First-principles data

ωB97M-V//ωB97X-D3(BJ) run on gaseous BH(OH2), name: aquahydridoboron (remark: more diffuse functions might bind the anion more) finished: B 2p component of the MO hosting the attached electron after dissociation of the anion = 43 %, O 2p component of the MO hosting the attached electron after dissociation of the anion = 15 %, B 2s component of the MO hosting the attached electron after dissociation of the anion = 14 %, H 1s component of the MO hosting the attached electron after dissociation of the anion = 5 %, fraction of the fragmented anion's excess-electron orbital lying outside the occupied free-atom shells = 23 %, root-mean-square (RMS) radius of the attached electron's orbital in the fragmented anion = 2.5 angstrom